First-principles data

r2SCAN predicts that trigonal Ta16HfB4C15 (space group P-3m1) has an enthalpy of formation of -0.72 eV/atom.

r²SCAN+rVV10 gives monoclinic ordered Mg0.8Zn0.2O (space group C2/c) an enthalpy of formation of -2.74 eV/atom.

PBEsol predicts that Pt11Ge6 (space group P-4m2) has an enthalpy of formation of -0.37 eV/atom.

r2SCAN gives rhombohedral ThPd7Ca8F48 (space group R-3) an enthalpy of formation of -2.75 eV/atom.

r²SCAN+rVV10 predicts that orthorhombic ThMg2Te4 (space group Pnma) has an enthalpy of formation of -1.16 eV/atom.

r²SCAN+rVV10 predicts that VO2F (space group P4/n) has an enthalpy of formation of -2.64 eV/atom.

r2SCAN predicts that monoclinic Ta7HfCu8O24 (space group P2) has an enthalpy of formation of -2.30 eV/atom.

r2SCAN gives K2ZrO2(O2) (space group P-1) (no spin) an enthalpy of formation of -2.33 eV/atom.